Simulation summary

gas-phase reaction ZrCp2Cl2 + HF → ZrCp2FCl + HCl
functional: ωB97M(2)//PBE0-D3(BJ)
remark: not checked against measurements; the barrier from the reactants' complex may be much higher
activation enthalpy at 298 K (one step, from separated reactants): 16.3 kJ/mol

gas-phase reaction AsH2(OH) → AsH + H2O
functional: ωB97M-V//PBE0-D3(BJ)
remark: not checked against measurements; the products need a change of spin
activation enthalpy at 298 K (one step): 217.9 kJ/mol
Gibbs energy of activation at 298 K and 1 bar (one step): 216 kJ/mol
Gibbs energy of activation at 500 K and 1 bar (one step): 215 kJ/mol
Gibbs energy of activation at 700 K and 1 bar (one step): 215 kJ/mol

the gas-phase oxidative addition CuCp + NH3 → CuH(NH2)Cp
functional: r2SCAN-D4//ωB97X-D3(BJ)
remark: the same calculation in ωB97M-V missed its lab check on activation energies
activation enthalpy at 298 K (from separated reactants, triplet path): 157.5 kJ/mol

the gas-phase reaction AsH2(OtBu) → AsH2(OH) + Me2C=CH2
functional: r2SCAN-D4//PBE0-D3(BJ)
remark: not checked against measurements
activation enthalpy at 298 K (one step): 202.1 kJ/mol

oxidative addition reaction [Rh(acac)] + NH₃ → [RhH(acac)(NH₂)] in the gas phase, acac: acetylacetonate
functional: PBE0-D3(BJ)//ωB97X-D3(BJ)
remark: the same calculation in ωB97M-V missed its lab check on activation energies; a ground state's spin is unsure
activation enthalpy at 298 K (from separated reactants, triplet path): 4.8 kJ/mol

gas-phase reaction Zr(OMe)3(OEt) → ZrH(OMe)3 + MeCHO
functional: ωB97M-V
remark: not checked against measurements; the saddle lies below the separated products
activation enthalpy at 298 K (one step): 197.8 kJ/mol
Gibbs energy of activation at 298 K and 1 bar (one step): 202 kJ/mol
Gibbs energy of activation at 500 K and 1 bar (one step): 203 kJ/mol
Gibbs energy of activation at 700 K and 1 bar (one step): 202 kJ/mol
activation entropy at 298 K and 1 bar (one step): -15 J/(mol K)

the gas-phase ligand exchange GeH4 + Zn(C2H5)2 → GeH3CH2CH3 + ZnH(C2H5)
functional: PW6B95-D3(BJ)//ωB97X-D3(BJ)
remark: not checked against measurements
activation enthalpy at 298 K (from separated reactants, singlet path): 144.4 kJ/mol

gas-phase reaction AlH2(hmds) → AlH + SiMe3(NHSiMe3), hmds: bis(trimethylsilyl)amido
functional: CCSD(T)//PBE0-D3(BJ)
remark: not checked against measurements
activation enthalpy at 298 K (one step): 292.4 kJ/mol

gas-phase abstraction reaction of H atoms with IrCl(CO)₃ to give Ir(CO)₃ and HCl
functional: CCSD(T)//ωB97X-D3(BJ)
remark: the same calculation in ωB97M-V missed its lab check on activation energies; strong spin-orbit coupling is left out; its basis overbinds saddles with such heavy atoms, so the barrier is probably too low
activation enthalpy at 298 K (from separated reactants, doublet path): -24.3 kJ/mol

RhCl(PF₃)₂ + Si₂H₆ → Rh(SiH₃)₂Cl(PF₃)₂ (gas phase, oxidative addition)
functional: ωB97M-V//ωB97X-D3(BJ)
remark: this method missed its lab check on activation energies
activation enthalpy at 298 K (from separated reactants, singlet path): -86.2 kJ/mol

gas-phase reaction Zr(N(CH3)2)3Cp → ZrH(N(CH3)2)2Cp + CH3NCH2
functional: r2SCAN+rVV10//PBE0-D3(BJ)
remark: the same calculation in ωB97M-V missed its lab check on main-group barriers; the saddle lies below the separated products
activation enthalpy at 298 K (one step): 179.2 kJ/mol

gas-phase reaction SiCl3(StBu) → SiCl3(SH) + Me2C=CH2
functional: ωB97M(2)//PBE0-D3(BJ)
remark: not checked against measurements
activation enthalpy at 298 K (one step): 188.9 kJ/mol

the gas-phase protolysis Mo(CH2CHCH2)Cp(CO)2 + HCOOH → Mo(HCOO)Cp(CO)2 + CH3CHCH2
functional: PW6B95-D3(BJ)//ωB97X-D3(BJ)
remark: the same calculation in ωB97M-V missed its lab check on activation energies; a lower saddle may exist
activation enthalpy at 298 K (from separated reactants, singlet path): 116.8 kJ/mol

bimolecular gas-phase exchange In(CH₃)₃ + SiCl₄ → In(CH₃)₂Cl + SiCl₃CH₃
functional: ωB97M-V//ωB97X-D3(BJ)
remark: not checked against measurements
activation enthalpy at 298 K (from separated reactants, singlet path): 92.1 kJ/mol

gas-phase reaction CoCp(CO)2 + Si(NH2)4 → Co(NH2)(CO)2 + Si(NH2)3(cyclo[CHCHCHCHCH]), second reactant: a molecular model of an amino group; surface modeled: silicon nitride
functional: ωB97M-V//ωB97X-D3(BJ)
remark: not checked against measurements; the saddle lies below the separated products; another of the model's groups binds in the highest saddle, which may lie too low
activation enthalpy at 298 K (from separated reactants, triplet path): 144.9 kJ/mol

gas-phase reaction Al(NEtMe)3 → Al(NHMe)(NEtMe)2 + C2H4
functional: r2SCAN-D4//PBE0-D3(BJ)
remark: not checked against measurements
activation enthalpy at 298 K (one step): 271.8 kJ/mol

protonolysis channel of the gas-phase MoCl₅ + (CH₃)₃CNH₂ reaction leading to Mo((CH₃)₃CNH)Cl₄ + HCl
functional: r2SCAN-D4//ωB97X-D3(BJ)
remark: the same calculation in ωB97M-V missed its lab check on activation energies
activation enthalpy at 298 K (from separated reactants, doublet path): 6.5 kJ/mol

the gas-phase abstraction Rh(C2H4)2(acac) + H → Rh(CH3C(O)CHC(CH2)O)(C2H4)2 + H2, acac: acetylacetonate
functional: PBE0-D3(BJ)//ωB97X-D3(BJ)
remark: the same calculation in ωB97M-V missed its lab check on activation energies
activation enthalpy at 298 K (from separated reactants, doublet path): 14.9 kJ/mol

gas-phase reaction ZnF2 + H2O → ZnF(OH) + HF
functional: PBE0-D3(BJ)
remark: not checked against measurements; the saddle lies below the separated products; the reactants first form a complex; the barrier from the reactants' complex may be much higher
activation enthalpy at 298 K (one step, from separated reactants): -18.2 kJ/mol
activation entropy at 298 K and 1 bar (one step, from separated reactants): -124 J/(mol K)

gas-phase reaction HfCl3(NiPr2) → HfCl3(NHiPr) + propene
functional: r2SCAN-D4//PBE0-D3(BJ)
remark: not checked against measurements
activation enthalpy at 298 K (one step): 251.4 kJ/mol

gas-phase reaction GaH2(NH2) → GaH + NH3
functional: PBE0-D3(BJ)
remark: not checked against measurements
activation enthalpy at 298 K (one step): 250.2 kJ/mol
activation entropy at 298 K and 1 bar (one step): 10 J/(mol K)

gas-phase reaction SiH3(SiMe3) → SiH2 + SiHMe3
functional: r2SCAN-D4//ωB97M-V
remark: the same calculation in ωB97M-V missed its lab check; the saddle lies below the separated products
activation enthalpy at 298 K (one step): 151.7 kJ/mol

the gas-phase reaction Hf(CH3)2Cp2 + Si(OH)(OSiH3)3 → Hf(OSi(OSiH3)3)(CH3)2Cp + CpH, second reactant: a molecular model of a lone silanol; surface modeled: silica
functional: PBE0-D3(BJ)//ωB97X-D3(BJ)
remark: not checked against measurements; part of the path wasn't followed, so the barrier may be higher
activation enthalpy at 298 K (from separated reactants, singlet path): 45.5 kJ/mol

gas-phase reaction Se(NEt2)2 + H2O → Se(NEt2)(OH) + HNEt2
functional: CCSD(T)//PBE0-D3(BJ)
remark: not checked against measurements; the barrier from the reactants' complex may be much higher
activation enthalpy at 298 K (one step, from separated reactants): 127.4 kJ/mol

gas-phase reaction SnH3(NEtMe) → SnH2 + HNEtMe
functional: PBE0-D3(BJ)
remark: not checked against measurements
activation enthalpy at 298 K (one step): 171.2 kJ/mol
activation entropy at 298 K and 1 bar (one step): 1 J/(mol K)

gas-phase reaction SiH2(NHtBu)2 → SiH(NHtBu) + tBuNH2
functional: CCSD(T)//PBE0-D3(BJ)
remark: not checked against measurements
activation enthalpy at 298 K (one step): 292.4 kJ/mol

protolytic elimination of HCl from NiCl₂ + HCOOH to form Ni(HCOO)Cl in the gas phase
functional: CCSD(T)//ωB97X-D3(BJ)
remark: the same calculation in ωB97M-V missed its lab check on activation energies
activation enthalpy at 298 K (from separated reactants, triplet path): -28.7 kJ/mol

gas-phase reaction VF4 + H2O → VF3(OH) + HF
functional: PBE0-D3(BJ)
remark: not checked against measurements; the saddle lies below the separated products; the barrier from the reactants' complex may be much higher
activation enthalpy at 298 K (one step, from separated reactants): 17.6 kJ/mol
activation entropy at 298 K and 1 bar (one step, from separated reactants): -152 J/(mol K)

gas-phase reaction SiMe3(nPr) → SiHMe3 + propene
functional: CCSD(T)//PBE0-D3(BJ)
remark: not checked against measurements
activation enthalpy at 298 K (one step): 361.3 kJ/mol

gas-phase reaction HN(CH3)2 + cyclo[OSiH2OSiH2OSiH2] → CH3N(CH3)SiH2OSiH2OSiH2OH, second reactant: a molecular model of a siloxane ring of three Si; surface modeled: silica
functional: PW6B95-D3(BJ)//ωB97X-D3(BJ)
remark: not checked against measurements
activation enthalpy at 298 K (from separated reactants, singlet path): 85.6 kJ/mol

protolytic elimination of HF from WOF₄ + HCl to form WOClF₃ in the gas phase
functional: r2SCAN-D4//ωB97X-D3(BJ)
remark: the same calculation in ωB97M-V missed its lab check on activation energies
activation enthalpy at 298 K (from separated reactants, singlet path): 35.9 kJ/mol

the gas-phase reaction TiH(OiPr)3 → Ti(OiPr)2 + iPrOH
functional: ωB97M-V//PBE0-D3(BJ)
remark: not checked against measurements; the saddle lies below the separated products; the program warned about an electronic state; the products need a change of spin
activation enthalpy at 298 K (one step): 231.8 kJ/mol
Gibbs energy of activation at 298 K and 1 bar (one step): 231 kJ/mol
Gibbs energy of activation at 500 K and 1 bar (one step): 231 kJ/mol
Gibbs energy of activation at 700 K and 1 bar (one step): 231 kJ/mol